{"formula": "Ag₈Rh", "sg": "I4/mmm, tetragonal", "case": "(110) slab, film 12.0 angstroms in thickness", "xc": "rVV10", "average DOS within approximately ±0.2 eV of the Fermi level [states/eV per atom]": 0.415}
{"formula": "MgLa2Pt3Sn4", "sg": "C222", "case": "Bi substituting for Sn (site 3 of 3), 1 in 12", "xc": "PBEsol", "substitution energy [eV]": 0.33}
{"formula": "NiLa₅Te₂", "sg": "Pbam, orthorhombic", "case": "(100) slab, film 4.0 angstroms in thickness", "xc": "PBEsol", "specific surface energy [J/m2]": 0.78}
{"formula": "Ni₄Pt₅Co", "sg": "P4/mmm, tetragonal", "xc": "SevenNet-0 (machine-learned potential)", "c44 [GPa]": 102.0, "Voigt-Reuss-Hill Poisson ratio ν_VRH": 0.362}
{"formula": "Zn₂MgRb₂Se₄", "sg": "C2/m, monoclinic", "xc": "PBEsol", "Debye temperature (elastic) [K]": 218.0}
{"formula": "Sn₂CdZnO₆", "sg": "R32, rhombohedral", "xc": "r2SCAN", "E_form [eV per atom]": -1.68}
{"formula": "AlBN₂", "sg": "Pc, monoclinic", "case": "(010) slab, film 5.6 angstroms in thickness", "xc": "HISS", "calculated smallest direct gap [eV]": 4.902}
{"formula": "Mg2Sc3Ag", "sg": "P4/mmm", "case": "neutral H interstitial, 24-atom cell, from the pure elements", "xc": "LDA", "remark": "doubtful: it includes the strain energy of another functional's geometry", "E_f [eV]": -0.71}
{"formula": "Cu₂AgAu", "sg": "Pmmm, orthorhombic", "case": "neutral copper vacancy, 32-atom supercell, elemental reference states", "xc": "HSE06", "remark": "doubtful: it includes the strain energy of another functional's geometry", "E_f [eV]": 0.54}
{"formula": "A15 AuNb₃", "case": "rhodium on the gold site, substitution level 1/8", "xc": "BEEF-vdW", "remark": "doubtful: it includes the strain energy of another functional's geometry", "substitution energy [eV]": -0.91}
{"formula": "In₃TeSeS₂", "sg": "P1̄, triclinic", "xc": "mBEEF", "remark": "doubtful: it includes the strain energy of another functional's geometry", "E_form [eV per atom]": -0.44}
{"formula": "Cu₂PtFe", "sg": "I4̄m2, tetragonal", "case": "(100) slab, film 3.7 angstroms in thickness", "xc": "HSE06", "calculated energy band gap [eV]": 0.00}
{"formula": "Sn₂Al₃RuY₃", "sg": "P6̄2m, hexagonal", "case": "(101̄0) slab, film 18.6 angstroms in thickness", "xc": "PBEsol", "average DOS within approximately ±0.2 eV of the Fermi level [states/eV per atom]": 0.540}
{"formula": "HfCaLi₂F₈", "sg": "I4̄, tetragonal", "case": "neutral fluorine vacancy (next to 1 Li), 24-atom supercell, elemental reference states", "xc": "HSE06", "E_f [eV]": 6.69}
{"formula": "spinel SnGe₂N₄", "xc": "v2-sregTM", "conduction-band effective mass [mₑ]": 0.15}
{"formula": "V3S2", "sg": "I4/mmm", "case": "sheet, 3 layers", "xc": "r2SCAN+rVV10", "workfunction [eV]": 4.41}